Simulation summary

| Compound | Space group | System | Functional | Remark | Result |
|---|---|---|---|---|---|
| amorphous Si3N4 film surface with NH2 and NH site densities of 4.3 and 4.3 nm⁻², respectively | - | reaction [C2H3O2]* + WF6 → F* + [C2H3O2]WF5 at a full inhibitor layer of acetic acid (bound by AcOH + NH2* → C2H3O2* + NH3; 4.3 per nm²), surface cell area 1.16 nm² | HSE06-D3(BJ)//r2SCAN+rVV10 | not checked against measurements; its edge-sharing tetrahedra may be unusually reactive; one patch of a glass that a learned potential made; the by-product is still bonded; the slab has a lower form | reaction energy from separated reactants to an intermediate with the byproduct still bound 0.97 eV |
| the gas-phase silylation MoF5 + Si2H6 → Mo(SiH3)F4 + SiH3F | - | - | ωB97X-D3(BJ) | - | Mo-Si bond length in the first product (bond formed by the reaction) 2.51 Å; Mo–Si Mayer bond order in the first product (new bond) 1.00; charge on Mo in the first product from Hirshfeld population analysis 0.84 e; new Si–F bond length in the second product 1.61 Å; Si–F Mayer bond order in the second product (new bond) 1.06; Hirshfeld charge on Si in the second product 0.43 e |
| wurtzite Al0.75Sc0.25N in which Si replaces 2.08% of the cations and C replaces 2.08% of the anions | - | zero external stress, random alloy modelled by one Al35Sc12SiCN47 SQS, no domain walls | r2SCAN+rVV10 | not checked against measurements | piezoelectric stress constant e33 2.32 C m⁻²; piezoelectric stress constant e31 -0.74 C m⁻²; piezoelectric stress constant e15 -0.26 C m⁻²; effective piezoelectric stress coefficient e31,f of a clamped film -1.96 C m⁻² |
| gaseous SiOCl(OH) | - | name: chloro(hydroxo)oxosilicon | ωB97M-V//ωB97X-D3(BJ) | - | silicon 3s content of the orbital containing the added electron in the relaxed negative ion 28 %; silicon 3p content of the orbital containing the added electron in the relaxed negative ion 25 %; oxygen 2p content of the orbital containing the added electron in the relaxed negative ion 23 %; chlorine 3p content of the orbital containing the added electron in the relaxed negative ion 11 %; fraction of the relaxed anion's excess-electron orbital outside the occupied free-atom shells 10 %; root-mean-square radius of the excess electron's orbital at the optimized anion geometry 1.9 Å |
| rutile TiO2 with 1 Al_Ti and 1 H_i per 8-f.u. cell | - | (101) epilayer commensurately strained on SnO2, most stable atomic arrangement identified, sp. gr. P1, crystallographic axes of ideal rutile | r2SCAN+rVV10 | not checked against measurements; for one orientation of the dopants; the cell is polar, so this may be a frozen ferroelectric's response; undoped rutile TiO2 comes out much too soft; includes local shifts around the defects | ionic contribution to the polarization based on formal charges 21.8 μC/cm2 |
| Ta at the Mo(110)/β-Si3N4(0001) coincidence interface | - | 1 solute per 1.05 nm², 15:2 surface unit cell match, twist angle 19.5°, Si3N4 strain 3.6% and 1.5% | DFT-r2SCAN | not checked against measurements; an idealized interface, with no sites tried inside the Si3N4 | ΔE_seg (free surface) for a solute moving from a bulk Mo substitutional site onto the Mo fracture surface, negative if bound 0.01 eV |
| Si0.5Ge0.5(100)-(2×1), with one H on each dimer atom, after replacing 6.5 H per nm² by Br | - | reaction H(surface) + 1/2 Br2(g) → Br(surface) + 1/2 H2(g), 1.23 nm² supercell | rev-vdW-DF2//r2SCAN+rVV10 | r2SCAN+rVV10 missed its lab check on metals; one random arrangement of the alloy | avg. reaction energy, zero to current coverage -1.27 eV |
| OH-terminated a-WO3 (4.1 OH/nm²) as a model for tungsten native oxide | - | MoO2Cl2 adsorbed on a full inhibitor layer of ethanol (bound by EtOH + OH* → C2H5O* + H2O; 3.4 per nm²), less one molecule per cell,, surface cell area 1.46 nm² | transition-state theory on rev-vdW-DF2//r2SCAN+rVV10 | not checked against measurements; one patch of a glass that a learned potential made; with estimated vibrations | decadic logarithm of the molecular desorption rate constant in s⁻¹ at 250 °C 12.8 |
| methylated silica glass (SiCOH) with equal numbers of methyl groups and Si atoms (simulation cell Si22C22O33H66) | - | reaction Si-O + NH3 → Si-NH2 + H-O of one molecule with one Si-O bond, one site selected for a low-lying transition state and product, d(Si–O) = 1.65 Å, ∠Si–O–Si = 128°, attacked Si with 3 O and 1 C neighbors, leaving O with 2 Si | transition-state theory on r2SCAN+rVV10 | not checked against measurements; the glass is a bond-switching model; no tunnelling or back reaction | log10(A/s⁻¹) at 900 °C (ZPE term included in A) 11.0 |
| bare α-Al2O3(0001) | - | C atom (bonded to 3 H and C; C-C 1.48 Å) of intact adsorbed acetone, coverage 0.73 per nm² | PBEsol ΔSCF on r2SCAN+rVV10 geometries | not checked against measurements | core-level C 1s binding-energy shift (relative to C bonded to 3 H and C in gaseous acetone) -0.30 eV |
| indium gallium zinc oxide | R3m | P_O, ordered cell, site: O (nearest neighbors 3 Ga, 1 Zn), charge state: +1, P off-site after relaxation, defect conc.: 1e20 cm^-3, carrier scattering excluded, directional avg. | HSE06 (partly with r2SCAN force constants) + T-matrix and Boltzmann transport | the same calculation in r2SCAN missed its lab check on dopants that give free carriers; the defect's scattering is probably a little low; the real, disordered material conducts heat much less well | lattice contribution to the thermal conductivity at 200 K 28.7 W/(m K); lattice contribution to the thermal conductivity at 400 K 13.9 W/(m K); lattice contribution to the thermal conductivity at 600 K 9.35 W/(m K) |
| GaF3(01-12) at its fivefold site | - | reaction Ga* + F* + Zn(C2H5)2(g) → Ga(C2H5)* + ZnF(C2H5)(g) at a top Ga atom (originally bonded to 5 F), 2.01 nm² cell | RPBE//r2SCAN+rVV10 | not checked against measurements; a state may be metastable | ΔE_uptake of the ligand 0.50 eV |
| gaseous HI | - | N2 bath gas at 100 Pa, reactant at 10 Pa | unimolecular rate theory on r2SCAN-D4//PBE0-D3(BJ) | the same calculation in ωB97M-V missed its lab check on main-group rates | log10 of the upper-bound overall first-order rate of one-step unimolecular decomposition in s⁻¹ at 100 °C -33.0; log10 of the upper-bound overall first-order rate of one-step unimolecular decomposition in s⁻¹ at 200 °C -24.6; log10 of the upper-bound overall first-order rate of one-step unimolecular decomposition in s⁻¹ at 300 °C -19.2; log10 of the upper-bound overall first-order rate of one-step unimolecular decomposition in s⁻¹ at 400 °C -15.3 |
| H-terminated Al0.25Ga0.75N(0001) | - | reaction Mg(C5H5)2(g) + H* → MgC5H5* + C5H6(g) (exchange with a surface group; the molecule's C atom bonds to the surface group's H atom, and the rest of the molecule stays on the surface) at a surface Ga atom, H-covered to 0.75 monolayer, 1.04 nm² periodic surface cell | r2SCAN+rVV10 | not checked against measurements; one random arrangement of the alloy; other bonds change too | E(separated products) − E(separated reactants) 0.66 eV; pre-desorption reaction energy, from separated reactants to adsorbed products -0.15 eV; energy cost of desorbing the gaseous product from the surface 0.81 eV |
| amorphous In-Ga-Zn oxide (In:Ga:Zn = 4:2:3) | - | In atom (bonded to 4 O; to 5 O without the defect; 3.82 Å from the defect) at an O vacancy holding one H (charge -1; as H on metal; the missing O was bonded to 1 In, 1 Ga and 2 Zn; nearest metals Ga at 1.7 Å, Zn at 2.1 Å, In at 2.5 Å, Zn at 2.9 Å and Zn at 3.5 Å) | HSE06 on r2SCAN geometries | such values missed their lab check, which had only other elements; a learned potential made the glass; it may ionize in a larger cell; metals trap two of the electrons, and in HSE06 such forms are almost never as stable as charge +1 | ¹¹⁵In nuclear quadrupole coupling constant (C_Q) 272 MHz |
| Ge | Fd-3m | in biaxial tension in (111), equal strains in the plane, free along its normal | DFT-r2SCAN | - | min. phonon freq. (16% biaxial strain, small-supercell q-points, excl. Γ acoustic modes, imaginary if < 0) 1.90 THz |
| the gas-phase dissociative electron attachment e⁻ + Ir(O)H → IrO + H⁻ | - | - | r2SCAN-D4//ωB97X-D3(BJ) | not checked against measurements; a ground state's spin is unsure | Eth (thermochemical, 0 K) 2.65 eV |
| amorphous In-Zn oxide (In:Zn = 1:3) | - | In atom (bonded to 5 O; 3.67 Å from the defect) at an O vacancy (charge +2; the missing O was bonded to 3 In and 1 Zn; nearest metals In at 2.0 Å, In at 2.2 Å, In at 2.6 Å, Zn at 2.8 Å and Zn at 2.9 Å) | DFT-r2SCAN | not checked against measurements; a learned potential made the glass; includes a lasting rearrangement of the glass; without the cell's charged background, about 0.2 eV higher per unit of positive charge; with the core hole its sign may differ | initial-state In 1s core-level shift (CLS) from the mean In binding energy in the defect-free film 0.30 eV; In 1s binding energy shift without final-state effects, relative to the same atom in the absence of the defect -0.01 eV |
| amorphous organosilicate dielectric (SiCOH) averaging 0.33 methyl groups per silicon atom (simulated as Si30C10O55H30) | - | reaction Si-O + H2 → Si-H + H-O of one molecule with one Si-O bond, at the saddle point for breaking a typical 1.61 Å bond between the Si under attack (4 O neighbors) and the leaving O (2 Si neighbors, bond angle 142°) | r2SCAN+rVV10 | the glass is a bond-switching model | ν_imag (rest of the glass frozen) 896 cm^-1; interatomic distance from the attacked Si center to the leaving-group O 1.81 Å; interatomic distance from the attacked Si center to the attacking H of the reacting molecule 1.67 Å; d(H_attacking–H_transferred) 1.19 Å; separation between the departing oxygen and the hydrogen being transferred 1.09 Å |
| gaseous InMe(OSiH3) | - | name: methyl(siloxo)indium | binary-encounter-Bethe (BEB) theory on Hartree-Fock orbitals with an ωB97M-V threshold | not checked against measurements | maximum of the total ionization cross section σ_ion(E) for electron collisions 12.4 Å²; electron kinetic energy at the ionisation cross-section peak (E_peak) 75 eV |
| non-crystalline In–Ga–Zn oxide with [In]:[Ga]:[Zn] = 2:1:1 | - | O atom (neighbours Ga at 1.88 Å (which has 3 O), Zn at 2.06 Å (4 O), Zn at 2.09 Å (4 O), In at 2.30 Å (5 O); 2.35 Å from the defect) at an O vacancy (charge +1; the missing O was bonded to 1 In, 1 Ga and 1 Zn; nearest metals Ga at 1.7 Å, In at 1.9 Å, Zn at 2.0 Å, Ga at 3.2 Å and Zn at 3.5 Å) | LAK on r2SCAN geometries | a learned potential made the glass; this form is never the stable one in HSE06 | Ns↑ − Ns↓ in the atom's PAW sphere 0.007 electrons; spin-up minus spin-down p occupancy of the atom's PAW sphere 0.068 electrons |
| Pca21-phase HfO2 with lanthanum on 6.25% of its cation sites, 1.56% of its O sites vacant to compensate and a further 3.12% vacant without compensation | - | fully relaxed, one Hf30La2O61 special quasirandom structure (SQS), single-domain, x_1 along the long axis and x_3 along P, with P referenced to fluorite | DFT-HSE06 | not checked against measurements | piezoelectric stress constant e33 -1.45 C m⁻²; piezoelectric stress constant e31 -1.74 C m⁻²; piezoelectric stress constant e32 -1.40 C m⁻²; piezoelectric stress constant e15 -0.30 C m⁻²; piezoelectric stress constant e24 0.50 C m⁻² |
| Ti-substituted wurtzite Zn0.67Mg0.33O (cation-site fraction 2.08%) with compensating cation vacancies (cation-site fraction 2.08%) | - | fully relaxed, single Zn30Mg16TiO48 SQS | DFT-HSE06 | not checked against measurements | piezoelectric coupling coefficient kt^2 11.2 % |
| TiN(100) (clean surface) | - | surface Ti atom (bonded to 5 N, and to C of the adsorbate; 0.1 Å below the adsorbate-free surface's top heavy atom) beside intact adsorbed AlEt3, surface coverage 0.86 nm⁻² | r2SCAN+rVV10 | - | minimum bond distance r_min(Ti–N) 2.05 Å; distance from Ti to its farthest bonded N neighbor 2.20 Å; distance from surface Ti to the bonded C atom of the adsorbate 2.59 Å |
| amorphous Ga-Zn mixed oxide with a molar Ga-to-Zn ratio of 2:1 | - | O atom (bonded to 1 Ga and 2 Zn; to 1 Ga and 3 Zn without the defect; 3.19 Å from the defect) at an O vacancy (charge +2; the missing O was bonded to 1 Ga and 2 Zn; nearest metals Ga at 1.9 Å, Zn at 2.9 Å, Ga at 2.9 Å, Zn at 3.0 Å and Zn at 3.1 Å) | DFT-r2SCAN | such values missed their lab check; a learned potential made the glass | oxygen-17 quadrupolar coupling C_Q 4.65 MHz; quadrupolar asymmetry parameter ηQ 0.55 |
| gaseous S(OH) | - | name: hydroxosulfur | binary-encounter-Bethe (BEB) theory on Hartree-Fock orbitals with an ωB97M-V threshold | not checked against measurements | k_ion (Maxwellian electrons, kBT = 2 eV) 1.6e-16 m³/s; k_ion (Maxwellian electrons, kBT = 3 eV) 1.2e-15 m³/s; k_ion (Maxwellian electrons, kBT = 5 eV) 7.4e-15 m³/s; k_ion (Maxwellian electrons, kBT = 10 eV) 3.6e-14 m³/s |
| Cu(111) bearing 1.1 terrace Br per nm² | - | etch step *CuBr + *Br → CuBr2(g) (the Cu is an adatom, and takes Br from the terrace), 0.88 nm² supercell | rev-vdW-DF2//r2SCAN+rVV10 | not checked against measurements; a higher saddle may lie on the way; its electronic state is in doubt; the open-shell product is less sure | overall barrier height with desorption, max(Ej − Ei) for state j after state i 2.96 eV |
| gaseous LaCl3(PH3)⁺ | - | doublet, cation of: trichloro(phosphine)lanthanum | ωB97X-D3(BJ) | - | Hirshfeld atomic charge of La 1.03 e; Hirshfeld charge per Cl atom -0.18 e; Hirshfeld fragment charge q(phosphine) 0.51 e; La Hirshfeld spin population 0.01; Hirshfeld spin population per Cl atom 0.14; Hirshfeld spin on the phosphine ligand 0.59 |
| rs-AlN doped with 18.8 cat.% Ca and compensated by V_N on 6.25% of the N sites | - | fully relaxed, single Al39Ca9N45 SQS | r2SCAN+rVV10 | not checked against measurements | a 4.269 Å |
| methylated a-SiO2 slab modeling SiOCH, bearing 2.8 Si-CH3 groups and 1.4 OH groups per nm² | - | reaction EtOH → OEt* + H* (by O-H scission, opening one of the surface's Si-O bonds; EtOH = ethanol), surface cell area 1.45 nm² | optB88-vdW//r2SCAN+rVV10 | r2SCAN+rVV10 missed its lab check on barriers; one patch of a glass that a learned potential made; the slab may have a lower form | Ea from the adsorbed state 0.98 eV; TS energy relative to separated reactants 0.11 eV |
| gas-phase reaction Al(OEt)3 + H2S → Al(OEt)2(SH) + EtOH | - | - | transition-state theory on r2SCAN-D4//PBE0-D3(BJ) | not checked against measurements; the saddle lies below the separated products; the reactants first form a complex; the barrier from the reactants' complex may be much higher | base-10 logarithm of the per-molecule reaction rate in s⁻¹ at 200 °C and p(co-reactant) = 100 Pa 6.1; base-10 logarithm of the per-molecule reaction rate in s⁻¹ at 300 °C and p(co-reactant) = 100 Pa 5.4; base-10 logarithm of the per-molecule reaction rate in s⁻¹ at 400 °C and p(co-reactant) = 100 Pa 5.0 |
| SiH4_ads + Cl_ads → SiH3_ads + HCl_ads over PtSi(011) with Si termination (cell axes b < a < c) | - | - | rev-vdW-DF2 | not checked against measurements | reaction energy relative to isolated adsorbed species, without coadsorbate interactions 0.62 eV |